Calculated properties

Mn3Ni2O8 (C2/m, no. 12), evaluated at temperature T = 300 K / r2SCAN+U / lattice thermal conductivity within one 100 nm grain (a) 7.1 W/(m K) / lattice thermal conductivity within one 100 nm grain (b) 16 W/(m K) / lattice thermal conductivity within one 100 nm grain (c) 16 W/(m K)
orthorhombic-I ZrO2 (Pbca, no. 61), holes / HSE06 + SOC / Seebeck coefficient at 600 K (doping 1e+18 per cm³) 798 μV/K / Seebeck coefficient at 600 K (doping 1e+19 per cm³) 600 μV/K / Seebeck coefficient at 600 K (doping 1e+20 per cm³) 402 μV/K / Seebeck coefficient at 600 K (doping 1e+21 per cm³) 214 μV/K